Calculated properties

* Si(100)-(2×1):H,OH (one of each per dimer, OH at the same end of every dimer in a row), band of the antisymmetric deformation of CH3 bonded to N (the higher in wavenumber of 2 such; 3 modes per cell) at the reacting site after the step O-H* + Hf(NEtMe)4 → O-Hf(NEtMe)3* + HNEtMe, cell area 1.2 nm²: rev-vdW-DF2 (remark: not checked against measurements; the product may have lower forms) absolute IR intensity A per cell (E-field perpendicular to the surface) 5.4 km/mol